DFT results

A complex of a H interstitial defect and a Ti-on-Mg substitution (Hᵢ–Ti_Mg) in magnesium oxide [Fm-3m, cubic] (defect charge -1, point group C3v) was studied in HSE06 at r2SCAN's lattice, where its bond length H-Ti (at the defect) equals 1.689 Å.